Simulation summary

Crystal; Functional; Shortest adatom–Ir bond length at the saddle point of the hop with the lowest activation energy [angstrom]; hTS of the easiest hop (zero at the clean surface's outermost atom) [angstrom]; Bader charge at the saddle point of the lowest-barrier hop [e]; abs(ms) of the adatom from Hirshfeld partitioning, saddle point of the lowest-barrier hop [μB]
a single O adatom on Ir(100); r2SCAN+rVV10; 1.98; 1.17; -0.83; 0.00